First-principles data

## Ba2ZrTaO6 in Fm-3m
MACE-MPA-0 (machine-learned potential) results
transverse speed of sound in a polycrystal: 3.222 km/s
elastic Debye temperature: 435.8 K

## B1 lithium chloride, (110) surface, 7.2 Å thick film
GGA-PBEsol results
electron affinity: 1.61 eV